When the D023-Ga3Zr(110) surface (I4/mmm) is calculated with r2SCAN, the surface energy is 1.30 J/m2.
When the PtSi51(10-1) surface (P1) is calculated with r2SCAN, the surface energy is 1.57 J/m2.
We ran PBE on the Sn2In3Y4Ba(001) surface (P4/mmm) and found that its surface energy is 0.57 J/m2.
We ran r²SCAN+rVV10 on the (111) surface of B2 VRu (Pm-3m) and found that its surface energy is 3.14 J/m2.
We ran r2SCAN on the Chevrel-phase Mo6PbS8(10-11) surface and found that its surface energy is 0.45 J/m2.
We ran PBE on the Co2P(331) surface (Fm-3m) (no spin) and found that its surface energy is 2.09 J/m2.
We ran r2SCAN on the IrLaSi2(110) surface (Cmcm) and found that its surface energy is 1.43 J/m2.
We ran r²SCAN+rVV10 on the Zn2Rh4Cs3As6(001) surface (I4/mmm) (another cut) and found that its surface energy is 0.55 J/m2.
We ran r2SCAN on the Pd2BaRaP2(100) surface (P21) and found that its surface energy is 0.73 J/m2.
We ran r2SCAN on the Co2TbSi2(105) surface (I4/mmm) (no spin) and found that its surface energy is 2.02 J/m2.
We ran r²SCAN+rVV10 on the (110) surface of KCuO (I4/mmm) and found that its surface energy is 0.37 J/m2.
When the W3Cs2P3(10-10) surface (P-6m2) (another cut) is calculated with PBE, the surface energy is 0.29 J/m2.